- Co2NiGa3 (P4/mmm, No. 123): MACE-MPA-0 (machine-learned potential) (remark: doubtful: it relaxed to a cell whose proportions differ from the given one's by over 8%) E_form -0.32 eV/atom
- Mn5Fe (Cm, No. 8): r2SCAN (remark: doubtful: a missing or small moment may come from starting with too little spin, or none) E_form 0.51 eV/atom
- Pb6SiS8 (F-43m): PBEsol E_form -0.41 eV/atom
- Mg5Se4Te (I4/mmm, No. 139): WC (remark: doubtful: it includes the strain energy of another functional's geometry) E_form -1.16 eV/atom
- C6GeSi5 (P3m1): PET-MAD-S 1.6 (machine-learned potential) E_form 0.45 eV/atom
- HgTa2O6 (P42/mnm, No. 136): r2SCAN E_form -2.48 eV/atom
- C10H10Cl4N2Zn (P21/c, No. 14): HSE06+D3(BJ) (remark: doubtful: the cell isn't fully relaxed) E_form -0.32 eV/atom
- V3Mo3Sb2 (R32, No. 155): PBEsol E_form -0.17 eV/atom
- RbKZrCl6 (I-4, No. 82): r2SCAN E_form -2.27 eV/atom
- BaIn2B2O7 (Cmcm): SevenNet-l3i5 (machine-learned potential) E_form -2.17 eV/atom
- MoNbCo2Si4 (P-4m2, No. 115): SCAN+rVV10 (remark: doubtful: it includes the strain energy of another functional's geometry) E_form -0.19 eV/atom
- Sr3Zn6Ga3PbGe2 (Fmm2, No. 42): PET-OMat-S (machine-learned potential) E_form -0.36 eV/atom
- MgB12, atomically thin sheet: r2SCAN E_form 0.95 eV/atom
- MnCu3Te4 (P-43m): PBEsol E_form -0.07 eV/atom
- AuAgO2 (R-3m, No. 166): LDA (remark: doubtful: it includes the strain energy of another functional's geometry) E_form -0.01 eV/atom
- CdSnCl6 (R-3, No. 148): SevenNet-0+D3(BJ) (machine-learned potential) E_form -1.14 eV/atom
- MgHg4SeTe4 (Imm2, No. 44): r2SCAN E_form -0.36 eV/atom
- Lu3InO6 (R-3, No. 148): r2SCAN-L (remark: doubtful: it includes the strain energy of another functional's geometry) E_form -3.25 eV/atom
- SrCd2YTe4 (Imma), Imma order with 62% unlike pairs: HSE06 (remark: doubtful: it includes the strain energy of another functional's geometry) E_form -1.04 eV/atom
- FePdNi (Ama2, No. 40): r2SCAN (remark: doubtful: it includes the strain energy of another functional's geometry) E_form -0.07 eV/atom
- Cr2InTaO6 (R3, No. 146): PBEsol E_form -1.89 eV/atom
- LaNi2Ge2 (I4/mmm, No. 139): MACE-MPA-0 (machine-learned potential) E_form -0.70 eV/atom
- CsRbAu2SSe (Amm2): r2SCAN E_form -0.87 eV/atom
- AgHBr2 (I4/mcm, No. 140): r2SCAN E_form -0.37 eV/atom